Compound; Space group; System; Functional; Result
antiperovskite Nd₃TlN (210) surface; -; -; DFT (r2SCAN); surface energy 1.23 J/m2
La7Ga16TaO36; P1; -; DFT (r2SCAN); bulk modulus 136 GPa
monoclinic Sc₂GeO₅; C2/c, monoclinic; -; r²SCAN+rVV10; "density 4.08 g/cm³; energy above competing phases 57 meV/atom; cohesive energy 6.47 eV/atom"
BaBi2S4; P-6; -; r²SCAN+rVV10; volume 26.9 Å³/atom
monoclinic Ti₄Ta₂C₅; C2/m, monoclinic; element: C; r²SCAN, initial state alone; "mean initial-state estimate of the C 1s binding energy 283.28 eV; range of the initial-state estimates of C 1s over the sites 0.16 eV"
HgGeS; P21/m; (102) surface; the study of adsorption in HSE06 (starting from r²SCAN's structures); adsorption energy of CO by HSE06 0.00 eV
1T'-TaTe2; C2/m; no spin; r²SCAN+rVV10; formation energy -0.43 eV/atom
orthorhombic YAsTe; Pnma, orthorhombic; -; DFT (r2SCAN); "binding energy of a hydrogen-like donor 4.5 meV; orbital radius of a hydrogen-like donor 64.4 Å; static permittivity that screens a point charge 24.5"
orthorhombic MgZn₄O₅; Cmc2₁, orthorhombic; -; DFT (r2SCAN); "binding energy of a hydrogen-like donor 57.7 meV; orbital radius of a hydrogen-like donor 15.1 Å; static permittivity that screens a point charge 8.2"
Mg26SiSe27; Fm-3m; -; DFT (r2SCAN); "density 4.18 g/cm³; energy above competing phases 38 meV/atom; cohesive energy 3.57 eV/atom"
cubic ScHfOs₂ (331) surface; Fm-3m, cubic; -; DFT (r2SCAN); surface energy 2.81 J/m2
monoclinic MgSeO₃ (100) surface; C2/c, monoclinic; -; DFT (r2SCAN); surface energy 0.36 J/m2